| Formula | Symmetry | Theory | Result |
|---|---|---|---|
| Cl3InTl2 | Cmcm, No. 63 | r2SCAN+rVV10 shifted to the HSE06 gap | refractive index at 589 nm for light polarized along a 2.38; RI at 589 nm (along b) 2.36; refractive index along the c axis at 589 nm 2.35 |
| CrO6TeZn | P-31c, No. 163 | r2SCAN meta-GGA | modulus of elasticity in shear 61.5 GPa; Young's modulus (Y) 162 GPa; transverse contraction ratio 0.31; density 5.82 g cm⁻³; modulus of hydrostatic compression 136 GPa; Ranganathan–Ostoja-Starzewski anisotropy index 1.1 |
| AtLi7N2 | R3m, No. 160 | r2SCAN meta-GGA | n-type DOS effective mass 0.27 m_e; effective density of states for electrons at T = 300 K 3.5e+18 cm⁻³; energy of the next conduction band above the lowest one 2.28 eV; effective mass (holes) 25 m_e; m*_DOS,h 28 m_e; effective density of states for holes at T = 300 K 3.7e+21 cm⁻³ |
| HfNi7P2 | I4/mmm, No. 139 | r2SCAN meta-GGA | heat of formation -0.52 eV atom⁻¹ |